{"compound": "hexagonal Y2O3", "space_group": "No. 164", "system": "-3.6% uniaxial strain along [1-100]", "method": "r²SCAN", "directionally averaged hole effective mass (harmonic mean) [m_e]": 0.945, "strain energy [meV/atom]": 6.110, "uniaxial stress σ (positive in tension) [GPa]": -4.191}
{"compound": "brookite (TiO2)", "system": "+5.4% shear strain between [001] and [100]", "experiment": "unstrained TiO2 (anatase, I41/amd): hole mass = 0.8 m_e (298 K)", "method": "r²SCAN", "directionally averaged hole effective mass (harmonic mean) [m_e]": 1.547, "strain energy [meV/atom]": 10.79, "τ [GPa]": 5.922}
{"compound": "C3H20N4O10", "space_group": "No. 42", "method": "r2SCAN+D3(BJ)", "remark": "doubtful", "directionally averaged hole effective mass (harmonic mean) [m_e]": 5.785}
{"compound": "InGa4N5", "space_group": "No. 8", "method": "GGA-PBEsol", "directionally averaged hole effective mass (harmonic mean) [m_e]": 0.302}
{"compound": "YTeS", "space_group": "No. 8", "method": "SCAN+rVV10", "directionally averaged hole effective mass (harmonic mean) [m_e]": 0.949}
{"compound": "COS", "space_group": "No. 160", "system": "at 1.5 GPa", "method": "optB88-vdW", "directionally averaged hole effective mass (harmonic mean) [m_e]": 2.941}
{"compound": "BiSb3SeTe5", "system": "isolated sheet, +2% uniaxial strain in its plane, at right angles to a shortest lattice vector", "method": "GGA-PBEsol", "directionally averaged hole effective mass (harmonic mean) [m_e]": 0.404, "strain energy [meV/atom]": 2.148, "in-plane uniaxial stress (+ tensile, − compressive) [N/m]": 1.109}
{"compound": "SrCaSn2O6", "space_group": "No. 123", "method": "AM05", "remark": "doubtful", "directionally averaged hole effective mass (harmonic mean) [m_e]": 1.023}
{"compound": "SnMgSSe", "system": "isolated sheet, +2.25% biaxial strain in its plane", "method": "vdW-DF-cx", "directionally averaged hole effective mass (harmonic mean) [m_e]": 1.287, "strain energy [meV/atom]": 10.18, "average in-plane stress σ_2D (+ tensile, − compressive) [N/m]": 1.983}
{"compound": "CsLiZrF6", "space_group": "No. 149", "system": "+3% biaxial strain in the (0001) plane", "method": "revTPSS", "directionally averaged hole effective mass (harmonic mean) [m_e]": 3.100}
{"compound": "B6As5Sb", "space_group": "Cm", "system": "on the lattice of B6P5Sb", "method": "GGA-PBEsol", "directionally averaged hole effective mass (harmonic mean) [m_e]": 0.242}
{"compound": "Hf3PtS7Se", "space_group": "No. 156", "method": "r2SCAN+D3(BJ)", "directionally averaged hole effective mass (harmonic mean) [m_e]": 0.326, "isotropic shear modulus μ (Hill approximation) [GPa]": 29.41, "Hill-averaged Young's modulus [GPa]": 71.71, "stiffness matrix element C11 [GPa]": 163.8, "stiffness matrix element C12 [GPa]": 35.09}